| Crystal | Case | Theory | Remark | Result |
|---|---|---|---|---|
| β-Si3N4(0001) with 6.0 Cl and 6.0 NH per nm² | etch step (*N)2(*NH)SiCl + HCl(g) + H2O(g) → (*N)(*NH)SiCl2 + *NH + H2O(g) (HCl breaking the Si-N back bond (to *N), with H2O as the proton's relay), 1.50 nm² cell | r2SCAN+rVV10 | one edge is a state of the slab's back | position of the slab's highest filled level prior to reaction, with the vacuum level set to zero -6.42 eV; slab LUMO energy vs. vacuum before the reaction step -1.85 eV |
| otherwise H-covered Si(001)-2×1 | reaction Ge2H5* + H* → GeH2* + GeH4(g) (elimination from an adsorbed fragment; the group's GeH3 leaves with the other site's H, and its Ge atom bonds to that site) at the two atoms of one dimer (Si-Ge2H5 and Si-H), 2.36 nm² cell | r2SCAN+rVV10 | its k-points omit Γ, so the gap may be too wide | ε_HOMO of the starting slab relative to the vacuum level -5.37 eV; energy of the slab's lowest unoccupied state relative to the vacuum level before reaction -3.40 eV |
| H-terminated Si(001)-(2×1) | reaction GeCl4(g) + H* → GeCl3* + HCl(g) (exchange with a surface group; the two bonds swap partners) at a surface Ge atom next to Si, lateral cell size 2.36 nm² | r2SCAN+rVV10 | its k-points omit Γ, so the gap may be too wide | ε_HOMO of the starting slab relative to the vacuum level -5.38 eV; energy of the slab's lowest unoccupied state relative to the vacuum level before reaction -3.39 eV; energy of the slab's highest occupied state with respect to vacuum after reaction and desorption of any gaseous byproduct -5.71 eV; lowest unoccupied energy level of the product slab with respect to vacuum, without any gaseous by-product -3.73 eV |
| hydroxylated monoclinic HfO2(-111), with 2.3 terminal OH and 2.3 bridging OH per nm² | reaction O-H* + O-ZrCl3* → (O)2ZrCl2* + HCl (later ligand exchange; following O-H* + ZrCl4 → O-ZrCl3* + HCl; the grafted Zr is bonded to two O and one OH of the surface), 1.31 nm² cell | r2SCAN+rVV10 | - | ε_HOMO of the starting slab relative to the vacuum level -7.78 eV; energy of the slab's lowest unoccupied state relative to the vacuum level before reaction -3.04 eV; outward dipole change Δμ per cell (TS − initial surface) 0.06 e Å |